Simulation summary

crystal, case, functional, remark, result
adsorbate-free rutile-type TiO₂(110), "ordered monolayer of the carboxylic acid C13H26O2 (R-COOH → RCOO* + H*, R = dodecyl, H* on a surface anion), 3.49 molecules per nm², 2 per cell", r2SCAN+rVV10 on rev-vdW-DF2 geometries, not checked against measurements; sensitive to the slab's thickness, "reaction energy per molecule (from the uncoated surface and the gas, negative if favourable) -2.69 eV"
bare Pt(111), "ordered monolayer of the phosphonic acid C12H27O3P (R-PO(OH)2 → RPO3* + H2, R = dodecyl), 3.75 molecules per nm², 1 per cell", rev-vdW-DF2, not checked against measurements, "reaction energy per molecule (from the uncoated surface and the gas, negative if favourable) -0.73 eV; reaction energy per area (from the uncoated surface and the gas, negative if favourable) -2.8 eV/nm²; work function of the uncoated surface 5.99 eV"
bare monoclinic ZrO2(001), "ordered monolayer of the phosphonic acid C10H6F17O3P (R-PO(OH)2 → RPO3H* + H*, R = 1H,1H,2H,2H-perfluorodecyl, H* on a surface anion), 2.48 molecules per nm², 2 per cell", rev-vdW-DF2, "not checked against measurements; the surface may rebuild to a lower form; protons moved, so the layer isn't quite the equation's product; includes a rearrangement of the surface", "reaction energy per molecule (from the uncoated surface and the gas, negative if favourable) -4.27 eV; reaction energy per area (from the uncoated surface and the gas, negative if favourable) -10.6 eV/nm²"